Compound	System	Method	Remark	⁶⁷Zn quadrupolar coupling constant C_Q [MHz]
amorphous InGaZnO4 with a low mass density of 5.53 g cm⁻³	Zn atom (bonded to 4 O and 1 H; to 4 O without the defect; 1.71 Å from the defect) at interstitial H (charge -1; as H on metal; nearest metals Ga at 1.6 Å, Zn at 1.7 Å, Ga at 3.1 Å, Ga at 3.1 Å and Ga at 3.1 Å)	HSE06 on r2SCAN geometries	such values missed their lab check; a learned potential made the glass; usually not the lowest form at this charge	17.8